Q: What does GGA-PBEsol give for hexagonal IrPt (#187) (superlattice period 3 + 3)?
A: The volumetric mass density is 22.03 g/cm³, the average nearest-neighbor distance is 2.706 Å, the unit-cell parameter a is 2.725 Å, the c-axis length is 13.62 Å, the average bond length from Ir to its 12 closest atoms is 2.719 Å and the average bond length from Pt to its 12 closest atoms is 2.768 Å.

Q: What does GGA-PBE give for monoclinic HfLaO6RbZr (#8) (superlattice period 1 + 1)?
A: The volumetric mass density is 6.772 g/cm³, the average nearest-neighbor distance is 2.200 Å, the unit-cell parameter a is 5.910 Å, the unit cell dimension b is 5.863 Å, the c-axis length is 8.352 Å and the β (conventional cell) is 90.02 degrees.

Measurements on S2W (P63/mmc) find a density of 7.5 g/cm³ (C7) and a = 3.15, c = 12.3 Å (C7).
Q: What does PBE+D3(BJ) give for hexagonal S2W (#194)?
A: The volumetric mass density is 7.873 g/cm³, the average nearest-neighbor distance is 2.407 Å, the unit-cell parameter a is 3.154 Å, the c-axis length is 12.14 Å and the average bond length from S to its 3 closest atoms is 2.407 Å.

Task: estimate the PBE+D3(BJ) result for rhombohedral Mo2S2SeTe (#160) (superlattice period 2 + 2).
Answer: volumetric mass density 6.605 g/cm³, average nearest-neighbor distance 2.481 Å, unit-cell parameter a 3.271 Å, c-axis length 75.31 Å, average bond length from Se to its 3 closest atoms 2.535 Å and average bond length from Te to its 3 closest atoms 2.705 Å